Compound; Case; Method; Remark; Result
the reaction Ni(CH2CHCH2)(Cp)* → Ni(CH2CCH2)(Cp)* + H* on Si-terminated NiSi2(111) precovered with 2.6 N(CH3)2 per nm²; 1.15 nm² cell; harmonic transition-state theory on rev-vdW-DF2; "this method missed its lab check on clean surfaces' barriers; may be too fast, as any rise to the separated fragments isn't counted"; "log10 of the forward rate constant in s⁻¹ (200 °C) -1.8; log10 of the forward rate constant in s⁻¹ (300 °C) 1.0; log10 of the forward rate constant in s⁻¹ (400 °C) 2.9; log10 of the reaction probability per collision from the gas (300 °C, if the layer doesn't block it) -6.9"
dissociation of adsorbed SiHCl3 into SiHCl2* and Cl* on Si-terminated CoSi2(111) bearing 3.6 CO per nm²; periodic surface cell of 1.12 square nanometres; harmonic transition-state theory on RPBE//rev-vdW-DF2; the reactant is unbound in this method, so this means little; "log10 of the forward rate constant in s⁻¹ (200 °C) -2.3; log10 of the forward rate constant in s⁻¹ (300 °C) 0.3; log10 of the forward rate constant in s⁻¹ (400 °C) 2.1"